MoO2Cl2 adsorbed on bare β-Ga2O3(010), coverage 0.73 per nm², intact by r2SCAN+rVV10 (remark: the surface is metastable, as it has a lower form; at best metastable, as a reacted form is lower in r2SCAN+rVV10) -> net Bader charge of the adsorbate -0.12 e, change in vacuum level on adsorption 0.44 eV
MoO₂Cl₂ on Si(100)-(2×1) bearing a NH₂–H pair on every dimer in the same-side (non-alternating) arrangement along the row, intact molecule, surface coverage 0.85 nm^-2 by r2SCAN+rVV10 (remark: at best metastable, as a reacted form is lower in r2SCAN+rVV10) -> net Bader charge of the adsorbate -0.24 e, change in vacuum level on adsorption 1.16 eV
NH₂ on clean Si₀.₅Ge₀.₅(100)-p(2×2) with buckled dimers, intact molecule, surface coverage 0.82 nm^-2 by r2SCAN+rVV10 (remark: one random arrangement of the alloy) -> net Bader charge of the adsorbate -0.78 e, change in vacuum level on adsorption -0.34 eV, absolute Hirshfeld spin moment of the adsorbate 0.00 μ_B
PF on Si-terminated tetragonal MoSi₂(112) by rev-vdW-DF2 -> net Bader charge of the adsorbate -0.84 e, work function shift on adsorption at 1 adsorbate per 1.24 nm² 0.21 eV, highest harmonic wavenumber of the adsorbate 660 1/cm
Sn(NMe2)4 adsorbed on bare Ru(0001), intact molecule, surface coverage 0.99 nm^-2 by r2SCAN+rVV10 (remark: partly dissociated, with a bond stretched by over 18%; at best metastable, as a reacted form is lower in r2SCAN+rVV10) -> net Bader charge of the adsorbate -0.38 e, Φ(with adsorbate) − Φ(without adsorbate) -1.16 eV
Ir(acac) adsorbed on Ir(111), acac: acetylacetonate by rev-vdW-DF2 -> net Bader charge of the adsorbate -0.18 e, work function shift on adsorption at 1 adsorbate per 1.03 nm² -1.13 eV, highest harmonic wavenumber of the adsorbate 3066 1/cm
RuCp2 adsorbed on amorphous SiO2 with 4.1 Si-CH3 per nm², intact molecule, surface coverage 0.69 nm^-2 by r2SCAN+rVV10 (remark: one small patch, and a learned potential made the glass) -> net Bader charge of the adsorbate 0.01 e, change in vacuum level on adsorption -0.02 eV
pyridine adsorbed on bare β-Mo2N(001), coverage 0.69 per nm², intact by r2SCAN+rVV10 (remark: the surface is metastable, as it has a lower form) -> net Bader charge of the adsorbate -1.09 e, Φ(with adsorbate) − Φ(without adsorbate) -0.08 eV
CF₃ adsorbate on W(110) by rev-vdW-DF2 (remark: some starts fell apart, so it may be short-lived) -> net Bader charge of the adsorbate -0.71 e, work function shift on adsorption at 1 adsorbate per 1.14 nm² 0.09 eV, highest harmonic wavenumber of the adsorbate 1091 1/cm
CH₃NC adsorbate on Mo(321) by rev-vdW-DF2 -> net Bader charge of the adsorbate -1.24 e, work function shift on adsorption at 1 adsorbate per 1.11 nm² -0.27 eV, highest harmonic wavenumber of the adsorbate 3009 1/cm
AlI₂ adsorbed on the Al-terminated (110) surface of γ-TiAl by rev-vdW-DF2 -> net Bader charge of the adsorbate -0.76 e, work function shift on adsorption at 1 adsorbate per 1.37 nm² 0.26 eV, highest harmonic wavenumber of the adsorbate 311 1/cm
SiH3Cl adsorbed on Si-terminated NiSi2(111) precovered with 2.6 dmap per nm², 1.54 nm² cell, dmap: 1-dimethylamino-2-propoxide by rev-vdW-DF2 (remark: an adsorbed state may be short-lived) -> net Bader charge of the adsorbate -0.07 e, change in surface work function after adsorption 0.25 eV, highest harmonic wavenumber of the adsorbate 2227 1/cm
SOCl₂ adsorbed on the clean Rh(111) surface, intact molecule, surface coverage 1.01 nm^-2 by r2SCAN+rVV10 (remark: at best metastable, as a reacted form is lower in r2SCAN+rVV10) -> net Bader charge of the adsorbate -0.35 e, Φ(with adsorbate) − Φ(without adsorbate) 0.29 eV
SiClN(C(CH3)(NCH3))(CH3) adsorbed on Ni/Si-terminated NiSi(010) (axes b < a < c) by rev-vdW-DF2 (remark: some starts fell apart, so it may be short-lived) -> net Bader charge of the adsorbate -1.16 e, work function shift on adsorption at 1 adsorbate per 1.16 nm² -0.44 eV, highest harmonic wavenumber of the adsorbate 3042 1/cm
SiH₂Cl₂ adsorbed on the clean Si-Co-Si-terminated CoSi₂(111) surface, intact molecule, surface coverage 0.91 nm^-2 by r2SCAN+rVV10 (remark: at best metastable, as a reacted form is lower in r2SCAN+rVV10) -> net Bader charge of the adsorbate -0.04 e, Φ(with adsorbate) − Φ(without adsorbate) -0.19 eV
Co(CH3CH(CH3)NCHCNCH(CH3)CH3) adsorbed on Co/Si-terminated CoSi(100) precovered with 12.8 Si per nm², A = 1.56 nm² by rev-vdW-DF2 -> net Bader charge of the adsorbate -1.32 e, change in surface work function after adsorption -0.81 eV, highest harmonic wavenumber of the adsorbate 3060 1/cm